compound, method, remark, ΔE‡ from the separately adsorbed reactants [eV]
reaction Mo((CH3)3CN)2(N(CH3)2)2* + H* → Mo((CH3)3CN)2(N(CH3)2)* + HN(CH3)2* on Mo(111), rev-vdW-DF2, "this method missed its lab check; only an estimate, as no saddle converged; the top lies below the separated reactants or products", -0.01